r2SCAN meta-GGA run on Ra3Au2 (space group P4/mbm, no. 127) finished: magnetization M = 0.0 μB/atom